Calculated properties

Within ωB97X-D3(BJ), gaseous Zn(CH2tBu)Cl⁻ (doublet, anion of: chloro(neopentyl)zinc) is found to have a q_Hirshfeld(Zn) of -0.02 e, a Hirshfeld charge on the neopentyl ligand of -0.48 e, a q_Hirshfeld(Cl) of -0.50 e, a Hirshfeld Nα − Nβ for the Zn atom of 0.77, a Hirshfeld spin population on the neopentyl ligand of 0.16 and a Hirshfeld Nα − Nβ for the Cl atom of 0.07. Within ωB97X-D3(BJ), gaseous ZnCl(NMe2) (name: chloro(dimethylamido)zinc) is found to have a q_Hirshfeld(Zn) of 0.56 e, a q_Hirshfeld(Cl) of -0.31 e and a Hirshfeld group charge q(NMe₂) of -0.25 e. Within ωB97X-D3(BJ), gaseous ZnH(SiMe3)⁻ (doublet, anion of: hydrido(trimethylsilyl)zinc) (remark: the ion is at best metastable) is found to have a q_Hirshfeld(Zn) of -0.20 e, a Hirshfeld charge on the terminal H atom bonded to the central Zn of -0.26 e, a Hirshfeld charge on the trimethylsilyl ligand of -0.54 e, a Hirshfeld Nα − Nβ for the Zn atom of 0.67, a Hirshfeld Nα − Nβ for the terminal H on the central Zn of 0.05 and a Hirshfeld spin population on the trimethylsilyl ligand of 0.28. gaseous ZnCl(hmds)⁺ (doublet, cation of: (bis(trimethylsilyl)amido)chlorozinc) was studied in ωB97X-D3(BJ), where its q_Hirshfeld(Zn) equals 0.63 e, its q_Hirshfeld(Cl) equals -0.22 e, its Hirshfeld charge on the bis(trimethylsilyl)amido ligand equals 0.60 e, its Hirshfeld Nα − Nβ for the Zn atom equals 0.04, its Hirshfeld Nα − Nβ for the Cl atom equals 0.00 and its Hirshfeld spin population on the bis(trimethylsilyl)amido ligand equals 0.95. gaseous ZnH(NH2)⁺ (doublet, cation of: amidohydridozinc) was studied in ωB97X-D3(BJ), where its q_Hirshfeld(Zn) equals 0.67 e, its Hirshfeld charge on the terminal H atom bonded to the central Zn equals -0.06 e, its q_Hirshfeld(NH2 ligand) equals 0.39 e, its Hirshfeld Nα − Nβ for the Zn atom equals 0.04, its Hirshfeld Nα − Nβ for the terminal H on the central Zn equals -0.01 and its Hirshfeld spin on NH2 equals 0.96. Within ωB97X-D3(BJ), gaseous ZnCl(dmp) (name: chloro(3-dimethylaminopropyl)zinc) is found to have a q_Hirshfeld(Zn) of 0.43 e, a q_Hirshfeld(Cl) of -0.38 e and a Hirshfeld charge on the 3-dimethylaminopropyl ligand of -0.05 e.